formula  space group  system  functional  remark  result  lab value
ordered Li$_{3}$P$_{0.5}$As$_{0.5}$  P-6m2, hexagonal  (10-10)-plane biaxial strain: +4.5%, cell clamped out of plane  PBEsol  -  electron effective mass m* 0.31 m_e  -
B2 RuAl  Pm-3m  +1% biaxial strain in the (111) plane, other dimensions held  PET-MAD-S 1.6 (machine-learned potential)  -  ΔE vs. the undeformed cell 3.850 meV atom⁻¹; avg. in-plane stress (+ = tension) 4.533 GPa  -
Ba1 Ca1 Nb1 O6 Ti1  P4mm, tetragonal  pressure: 5 GPa  PBE  -  density of states at the Fermi level 0.210 states/eV per atom  -
Pt1 S6 Ti1 Zr1  -  ultrathin sheet  r2SCAN  -  cell length a 6.051 Å; ⟨d$_{NN}$⟩ 2.435 Å; vertical height h between the lowest and highest atoms 2.848 Å; shortest S–X distance (X in the first shell) 2.417 Å; largest S–ligand distance in the first coordination shell 2.561 Å  -
fcc nickel  -  initial structure: fcc  PBE  -  cell length a 3.518 Å; ρ$_{calc}$ 8.950 g cm⁻³; ⟨d$_{NN}$⟩ 2.488 Å; smallest separation between any nickel atom and another atom 2.488 Å  a = 3.524 Å (fcc), density 8.902 g/cm³ (99.95% pure)
C2 Sc1 Ta1  P6$_{3}$/mmc, hexagonal  -  PET-MAD-S 1.6 (machine-learned potential)  -  lowest optical-branch frequency at the BZ center (negative for an imaginary mode) 93.99 cm^-1  -
Cr3 N4 W1  P-6m2, hexagonal  -  MACE-MPA-0 (machine-learned potential)  -  formation energy from the elements -0.4 eV atom⁻¹  -
AlNbO$_{4}$ (aluminium niobate)  P-4m2, tetragonal  -  SevenNet-0 (machine-learned potential)  without LO-TO splitting  ω$_{max}$(Γ) 700 cm^-1  -